First-principles data

At the HSE06 level, La-doped wurtzite Zn0.67Mg0.33O with La on 4.17% of cation sites and charge-compensating vacancies on 2.08% of cation sites (fully relaxed, single Zn29Mg16La2O48 SQS) (remark: this method missed its lab check) shows a calculated band gap (counting any defect levels) of 3.17 eV.
At the RPBE//r²SCAN+rVV10 level, the reaction O-Ta(NMe2)4* + O3 → O-Ta(NMe2)3(NMeCH2-OOOH)* (oxidant's insertion; following O-H* + Ta(NMe2)5 → O-Ta(NMe2)4* + HNMe2; the grafted Ta is bonded to one O of the surface) on hydroxylated α-cristobalite SiO2(101) with 4.9 single silanols per nm² (A = 1.63 nm² per surface cell) (remark: not checked against measurements; a higher saddle may lie on the way; a spin crossing wasn't calculated; its electronic state is in doubt; one determinant describes ozone poorly) shows a transition-state energy (relative to the separated reactants) of -0.20 eV and a reverse barrier (from an intermediate) of 1.26 eV.